A (201) slab of monoclinic Mg2Ni3O8 [C2/m] (spin polarisation off) was studied in r2SCAN+U, where its surface formation energy equals 1.75 J/m^2. InS [Fm-3m] was studied in r2SCAN, where its shear modulus of elasticity equals 14 GPa and its modulus of elasticity equals 39 GPa. Within r2SCAN, tetragonal La3Mn4Sn4Sr [P4mm] is found to have a magnetic moment of 0.00 μB per atom. tetragonal GeIn2N4Zn [I-42m] was studied in r2SCAN, where its shear modulus of elasticity equals 72 GPa and its modulus of elasticity equals 187 GPa.